Computed values

We ran WC on Cu3Au-type Pd₃Pb and found that its electronic DOS in a window of about ±0.4 eV centered on the Fermi energy is 0.447 states/eV per atom.
We ran r²SCAN on NbCo2 in Fd-3m and found that its electronic DOS in a window of about ±0.4 eV centered on the Fermi energy is 1.437 states/eV per atom.
We ran LDA (VWN) on NbNi₂ in Cmcm, no. 63 and found that its electronic DOS in a window of about ±0.4 eV centered on the Fermi energy is 0.674 states/eV per atom.
We ran r²SCAN on AlSi₅Mo₂Ru₄ in I4/mmm, no. 139 and found that its electronic DOS in a window of about ±0.4 eV centered on the Fermi energy is 0.502 states/eV per atom.
We ran PBEsol+SOC on VMoP2 in Pmm2 (1 + 1 superlattice) and found that its electronic DOS in a window of about ±0.4 eV centered on the Fermi energy is 0.514 states/eV per atom.
When TiMnIr₈ in P4/m, no. 83 is calculated with r²SCAN, the electronic DOS in a window of about ±0.4 eV centered on the Fermi energy is 0.692 states/eV per atom, the electron spin polarization in an energy window around EF is 12.84 %, the maximum zone-centre phonon frequency ω_max of the modelled cell is 254.6 cm^-1, the largest atomic spin magnetic moment is 3.667 μB and the enthalpy of mixing ΔH_mix from the I4/m end members MnIr₄ and TiIr₄ is -12.76 meV per atom.
When Y₆P₃TeS₂ in C2/m, no. 12 is calculated with r²SCAN, the electronic DOS in a window of about ±0.4 eV centered on the Fermi energy is 0.327 states/eV per atom, the maximum zone-centre phonon frequency ω_max of the modelled cell is 346.8 cm^-1 and the enthalpy of mixing ΔH_mix from the R3̄m end members Y₂PTe and Y₂PS is 33.28 meV per atom.
When Zr₃ScAu₄ in I4mm, no. 107 is calculated with revTPSS, the electronic DOS in a window of about ±0.4 eV centered on the Fermi energy is 0.692 states/eV per atom.
We ran GGA-PBEsol on Hf3ZrTi2Au3Cu3 in Cmm2 (+1.2% uniaxial strain along [001]) and found that its electronic DOS in a window of about ±0.4 eV centered on the Fermi energy is 0.546 states/eV per atom, its elastic strain energy is 0.863 meV per atom and its tension-positive uniaxial stress is 1.360 GPa.
We ran optB88-vdW on TiMo₅Al₂C₄ in P3m1, no. 156 (in the TiNb₅Al₂C₄ lattice) and found that its electronic DOS in a window of about ±0.4 eV centered on the Fermi energy is 0.733 states/eV per atom.
When SrMg₆Ga₂ in P4/mmm, no. 123 is calculated with HSE, the electronic DOS in a window of about ±0.4 eV centered on the Fermi energy is 0.320 states/eV per atom.
We ran HSE12 on V10NiPt in P-1 and found that its electronic DOS in a window of about ±0.4 eV centered on the Fermi energy is 0.544 states/eV per atom.